Simulation summary

According to r2SCAN on a learned potential's geometries, an extra F atom in amorphous Ru70Ta30 (mean over cells) (remark: an unconverged hop may be higher; a learned potential made the glass) has a mean hop length along the easiest spanning path of 1.6 Å.